Calculated properties

Formula & System & Method & Remark & Result \\
\hline
bare rutile TiO2(110) & surface Ti atom (bonded to 5 O, and to O of the adsorbate; 1.3 Å below the adsorbate-free surface's top heavy atom; one of 2 alike) beside reacted acetic acid (split into C2H3O2 (on Ti) and H (on O)), coverage 0.87 per nm² & HSE06 ΔSCF on r2SCAN+rVV10 geometries & other products may be lower; less sure, as electrons probably drifted into a level that the hole pulls down; less sure for a transition metal in a compound & Ti 2p3/2 relative binding energy (substrate line set to zero) 0.25 eV \\
amorphous Ta2O5 with a surface OH density of 4.7 nm⁻² & Ti atom (in Cl3Ti; bonded to 3 Cl, and to 3 O of the surface) of the adsorbed product of the step O-H* + TiCl4 → O-TiCl3* + HCl, coverage 0.79 per nm² & r2SCAN ΔSCF on r2SCAN+rVV10 geometries & not checked against measurements; one small patch, and a learned potential made the glass; the surface is metastable, as it has a lower form; the product may have lower forms; less sure, as electrons probably drifted into a level that the hole pulls down; less sure for a transition metal in a compound & ΔBE(Ti 2p3/2) vs. gas-phase TiCl4 (reference Ti bonded to 4 Cl) -2.10 eV; screening term in ΔEB(Ti 2p3/2) relative to Ti bound to 4 Cl in TiCl4(g) -1.46 eV \\
pristine C54 TiSi2(001) & surface Ti atom (bonded to 8 Si, and to N of the adsorbate; 0.2 Å above the adsorbate-free surface's top heavy atom; one of 2 alike) beside intact adsorbed Hf(NEtMe)4, coverage 0.64 per nm² & r2SCAN ΔSCF on r2SCAN+rVV10 geometries & its lab check passed, but had no case like this; the thin slab distorts; the surface is metastable, as it has a lower form & Ti 2p3/2 relative binding energy (substrate line set to zero) 0.86 eV; initial-state component of the Ti 2p3/2 binding energy shift with respect to the substrate line 1.19 eV; final-state relaxation term in BE(Ti 2p3/2) − BE(substrate Ti 2p3/2) -0.33 eV \\
bare TiN(100) & surface Ti atom (bonded to 5 N, and to C of the adsorbate; 0.1 Å below the adsorbate-free surface's top heavy atom) beside intact adsorbed CF2, coverage 0.86 per nm² & PBEsol ΔSCF on r2SCAN+rVV10 geometries & its lab check passed, but had no case like this & Ti 2p3/2 relative binding energy (substrate line set to zero) 0.03 eV \\